Computed values

PBEsol+SOC run on MgCe in Pm-3m, (110) surface, 8.0 Å film (remark: doubtful) finished: net magnetization = 0.5 μB/atom
HISS run on YFe₄Si₂ (100) in P4₂/mnm, 3.5 Å film finished: net magnetization = 1.6 μB/atom
DFT (PBEsol) run on MnNi3Ga, (110) film, about 8 Å thick (on the ordered crystal's own axes), with Pd for the outermost Ni finished: net magnetization = 0.8 μB/atom
optB88-vdW run on Co₄Pd (10-11) in R-3m, 8.8 Å film finished: net magnetization = 1.4 μB/atom
HISS run on Cd₄MnS₄Se (100) in I-4, 9.2 Å film finished: net magnetization = 0.5 μB/atom
HSE06 hybrid DFT run on Rb2MnHgCl6 in Fm-3m, (100) surface, 14.4 Å film (remark: not the ground state) finished: net magnetization = 0.5 μB/atom
HSE06 hybrid DFT run on Co₃Al₂Si (110) in P4/mmm, 7.9 Å film finished: net magnetization = 0.5 μB/atom
DFT (PBEsol) run on UVC₂ (100) in Pnma, 13.8 Å film finished: net magnetization = 0.1 μB/atom
PBEsol+U run on BaSrNiMoO₆ in F-43m finished: net magnetization = 0.2 μB/atom
DFT-LDA run on Sr₂FeRuO₆ in Fm-3m finished: net magnetization = 0.6 μB/atom
HSE06 hybrid DFT run on Mn₂Co₂Ni₂Au₂N in Fmmm finished: net magnetization = 1.5 μB/atom
r2SCAN+rVV10 run on MnCu₂In (110) in Fm-3m, 8.6 Å film finished: net magnetization = 1.1 μB/atom